Simulation summary

Calculations on the vanadium niobium tantalum carbide V$_{2}$NbTa$_{2}$C$_{5}$ (Immm, #71) with PBEsol yield a formation energy of -0.5 eV per atom.
With optB88-vdW, we obtain for the tungsten titanium oxide WTiO$_{4}$ (P-42$_{1}$m, #113) a density of states within about 0.4 eV of the Fermi level of 0.499 states/eV per atom.
With LDA, we obtain for a (110)-oriented surface of B2 ruthenium aluminide (Pm-3m, #221) (8.4 Å film) a work function of 4.9 eV.
Calculations on a (11-20)-oriented surface of NiCu$_{2}$Al intermetallic (R-3m, #166) (3.9 Å film) with r2SCAN yield a density of states within about 0.2 eV of the Fermi level of 0.783 states/eV per atom.